Experiment gives BiTaO4 (phase not stated) a density of 9.149 g/cm³ (from XRD lattice parameters). DFT (r2SCAN) gives BiTaO₄ (space group Pnna, no. 52) a volumetric mass density of 9.06 g cm⁻³, a signed distance to the hull of all other phases (positive above) of -32 meV atom⁻¹ and a cohesive energy of 6.03 eV/atom.
r2SCAN+rVV10 gives Ca₄As₂O(001) deposited on CaF₂(111) an interfacial work of separation of 0.579 J/m2, a shortest nearest-neighbour distance across the interface of 2.26 Å and a dipole-induced potential shift at the interface of 0.523 eV.
r2SCAN+rVV10 predicts that SrTiO₃(100) deposited on KF(100) has an interfacial work of separation of 1.66 J/m2, a shortest nearest-neighbour distance across the interface of 2.12 Å and a dipole-induced potential shift at the interface of 2.51 eV.
r2SCAN+rVV10 predicts that Mo(100) deposited on ZnO(101̄0) (remark: this method failed a lab check: work of separation) has an interfacial work of separation of 2.47 J/m2.